DFT results

Formula; System; Method; Remark; Ru 3d5/2 BE (vs. E_F, one-point calibration to experiment) [eV]; XPS chemical shift of Ru 3d5/2 from the substrate component [eV]
clean Ru(0001); "surface Ru atom (bonded to 9 Ru, and to 2 Si of the adsorbate; 0.1 Å above the adsorbate-free surface's top heavy atom) beside reacted Si2H6 (split into H2Si2 (on Ru) and 4 × H (on Ru)), θ = 0.99 nm⁻²"; PBEsol ΔSCF on r2SCAN+rVV10 geometries; "its lab check passed, but had no case like this; other products may be lower"; 279.63; -0.37